r²SCAN predicts that β′-TiCu4 has a volume of 12.3 Å³/atom.